First-principles data

adsorbate-free Cu (111) facet, surface Cu atom (bonded to 9 Cu, and to O of the adsorbate; level with the adsorbate-free surface's top heavy atom) beside reacted POCl3 (split into Cl2OP (on Cu) and Cl (on Cu)), adsorbed at a surface density of 1.14 × 10¹⁴ per cm² / RPBE ΔSCF on r2SCAN+rVV10 geometries (remark: its lab check passed, but had no case like this; other products may be lower) / Cu 2p3/2 binding energy (referenced to the Fermi level, calibrated to one measured line): 932.51 eV / Cu 2p3/2 BE shift from the substrate signal: -0.30 eV